Calculated properties

Li5NiMn2O8 (C2/m) by r2SCAN+U => electron mass parallel to the b-axis 2.0 m0, effective mass of electrons at an angle of 9° to the crystallographic c axis 2.1 m0, effective mass of conduction electrons along a direction inclined 9° to the reciprocal lattice vector a* 8.7 m0
CsBeP (P4/nmm) by r2SCAN+rVV10 => average Bader volume of Cs 42.6 Å3, average Bader volume of Be 2.5 Å3, average Bader volume of P 32.4 Å3
BaPd5As2 (Immm) by r²SCAN => PDOS(E_F) of barium 5d orbitals per eV per atom of Ba 0.43, PDOS(E_F) of palladium 4d orbitals per eV per atom of Pd 0.55, PDOS(E_F) of arsenic 4s orbitals per eV per atom of As 0.029, PDOS(E_F) of arsenic 4p orbitals per eV per atom of As 0.79
K3Sm3NpS8 (R-3m) by r2SCAN+rVV10 shifted to the HSE06 gap (remark: 4f levels left out) => photon energy hν at the 1 per micron onset of direct absorption 3.14 eV, calculated offset of the absorption onset above the band gap 0.15 eV, photon energy hν at the 10 per micron onset of direct absorption 3.96 eV, absorption coefficient at 589 nm from direct transitions 0.00 per μm, ideal PCE at 0.5 μm absorber thickness (direct transitions only) 1.6 %